DFT results

| Compound | Space group | Case | Theory | Remark | Result |
|---|---|---|---|---|---|
| CaC$_{12}$ | P6/mmm, no. 191 | - | vdW-DF-C09 | - | cell volume per atom 9.3 Å3/atom |
| Y$_2$Hf$_2$Ir$_3$ (10$\bar{1}$1) surface | R$\bar{3}$m, no. 166 | 11.7 Å slab | r²SCAN | - | mean density of states in a window of roughly ±0.2 eV centred on E$_F$ 0.565 states/eV per atom |
| Cs$_5$AuO$_2$Te | P4/mmm, no. 123 | - | rMS-RPBEl | doubtful | electron band mass 1.07 m_e |
| La$_{10}$ZnAgPb$_6$ | P$\bar{3}$1m, no. 162 | - | DFT-LDA | - | mean density of states in a window of roughly ±0.4 eV centred on E$_F$ 1.138 states/eV per atom |
| Ga$_3$As$_2$Sb (10$\bar{1}$0) surface | P31m, no. 157 | 12.3 Å slab | rSCAN | - | ionization potential (IP) 5.06 eV |
| Fe$_2$NiGa (100) surface | I4/mmm, no. 139 | 3.5 Å slab | BEEF-vdW | - | workfunction 4.53 eV |
| Ti$_2$Cr$_2$Al$_7$Ga$_5$ | I$\bar{4}$2m, no. 121 | - | GGA-PBEsol | doubtful | TiCrAl$_6$–TiCrGa$_6$ mixing energy (P4/mmm endmembers as reference) -11.42 meV per atom |
| Ru$_3$Rh$_3$Co (11$\bar{2}$0) surface | R3m, no. 160 | 4.0 Å slab | r²SCAN | doubtful | total magnetic moment per atom 0.38 μ_B/atom |